Calculated properties

monoclinic SiP2O7 (P21/c) by r2SCAN → frequency of the highest phonon mode 1324 cm⁻¹, highest LO phonon frequency at Γ 1318 cm⁻¹, average phonon frequency 588 cm⁻¹, Debye temperature from the mean phonon frequency 1129 K, largest gap in the phonon spectrum 205 cm⁻¹, vibrational zero-point energy 109.4 meV atom⁻¹